| compound | symmetry | case | method | remark | result |
|---|---|---|---|---|---|
| alpha-aluminium oxide | - | V_Al defect, charge +2, spin 3/2, about C1 symmetry, nucleus: Al with 6 O at 1.82 to 2.00 Å, 3.49 Å from the atom with the most spin | HSE | a lower, rearranged state exists; the state is in doubt; the isotropic part lacks core polarization | isotropic component of the aluminum-27 hyperfine interaction -9.10 MHz; ²⁷Al anisotropic hyperfine constant b (A∥ = a + 2b) 0.45 MHz |
| InGaZnO4 (indium gallium zinc oxide) | P2/m | Zn_Ga defect, Ga and Zn ordered in rows, charge 0, spin 1/2, about Cs symmetry, nucleus: Zn with 5 O at 1.96 to 2.17 Å, 2.07 Å from the atom with the most spin, mean of 2 alike | HSE | the isotropic part lacks core polarization | ⁶⁷Zn A-tensor principal value closest to zero -10.4 MHz; intermediate-magnitude principal value of the ⁶⁷Zn hyperfine tensor -11.1 MHz; principal component of A(⁶⁷Zn) with the largest absolute value -12.5 MHz |
| 4H-SiC(0001), with one OH on each top Si atom | - | reaction O-H* + SiMe3(NMe2) → O-SiMe3* + HNMe2 (SiMe3(NMe2) = (dimethylamino)trimethylsilane), 0.98 nm² cell | ωB97M-V//r2SCAN+rVV10 with a CCSD(T) cluster correction | not checked against measurements; on the hexagonally stacked one of this polytype's two terraces | reaction energy from the separated reactants to the adsorbed products -0.89 eV; E(separated products) − E(separated reactants) -0.48 eV; reaction energy for desorption of the gaseous product 0.41 eV |
| Nb (columbium) | Im-3m | Br_Nb defect | LAK + defect scattering theory | - | dρ_0/dc (c → 0) 6.79 μΩ cm per at.% |